Simulation summary

Formula, Space group, System, Method, Mean outward shift of the defect site's first shell of neighbours [Å], Largest shift of a host atom [Å]
Fr3K2AgSb2, R-3m, "neutral antimony on the silver site (Sb(Ag)), cell size N_atoms = 32", DFT-r2SCAN, 0.299, 0.299
TiV2Si6, C222, "neutral silicon vacancy (Vac(Si)) (next to 5 Si, 3 Ti and 2 V), cell size N_atoms = 36", DFT-r2SCAN, -0.006, 0.083
Ga7AlSb8, R3m, "neutral aluminum on the antimony site (Al(Sb)) (site 3 of 8), cell size N_atoms = 48", DFT-r2SCAN, -0.106, 0.129
Ba2TlNbO6, R-3, "neutral thallium on the barium site (Tl(Ba)), cell size N_atoms = 30", DFT-r2SCAN, 0.023, 0.294
MgLa3O, Pm-3m, "neutral Mg-on-La antisite, 40-atom cell", DFT-r2SCAN, -0.092, 0.092
hexagonal MnFeP, P-62m, "neutral phosphorus vacancy (V(P)) (next to 3 Fe and 6 Mn), cell size N_atoms = 27", DFT-r2SCAN, -0.001, 0.087
Ga4P3Sb, I-42m, "neutral phosphorus vacancy (V(P)) (site 1 of 2), cell size N_atoms = 32", DFT-r2SCAN, -0.115, 0.724
In4GaPSb4, Cm, "neutral antimony vacancy (V(Sb)) (site 1 of 4), cell size N_atoms = 30", DFT-r2SCAN, -0.305, 0.634
In3Al3As4Sb2, Cm, "neutral antimony vacancy (V(Sb)) (next to 4 Al), cell size N_atoms = 36", DFT-r2SCAN, -0.107, 0.781
YCoBN, P4/nmm, "neutral cobalt on the yttrium site (Co(Y)), cell size N_atoms = 32", DFT-r2SCAN, 0.031, 0.087
CsAuTeSe2, C2/c, "neutral tellurium vacancy (V(Te)), cell size N_atoms = 30", DFT-r2SCAN, -0.809, 0.868
H-type lanthanum disilicate, -, "neutral lanthanum vacancy (V(La)) (site 1 of 4), cell size N_atoms = 44", DFT-r2SCAN, 0.157, 0.427
Ti2Fe2IrRhAl2, P-4m2, "neutral iridium vacancy (V(Ir)), cell size N_atoms = 32", DFT-r2SCAN, -0.085, 0.130
NpPt3, P63/mmc, "neutral neptunium vacancy (V(Np)) (site 1 of 2), cell size N_atoms = 32", DFT-PBEsol, -0.035, 0.133
HfCo2Ga, Fm-3m, "neutral cobalt on the gallium site (Co(Ga)), cell size N_atoms = 32", DFT-r2SCAN, -0.067, 0.067
Ca3Pt7Cu2, C2/m, "neutral Ca vacancy (16-fold site), 36-atom cell", DFT-r2SCAN, -0.049, 0.308